DD-r2SCAN run on monoclinic HfO2, silicon–vacancy defect pair (Si_Hf–V_O), on the O site with 3 Hf neighbours at a mean 2.08 Å, net spin 1 μB at charge -1 and 0 μB at charge -2 (remark: such values missed their lab check) finished: Franck-Condon photoionization energy for electron release from charge -2 = 1.60 eV
HSE run on 2H-S2W, substitutional chlorine on the sulfur site (Cl_S), net spin 0 μB at charge +1 and 1 μB at charge 0 (remark: such barriers missed their lab check, and real ones can be far lower) finished: classical barrier for hole capture at charge state 0 (configuration-coordinate diagram) = 0.37 eV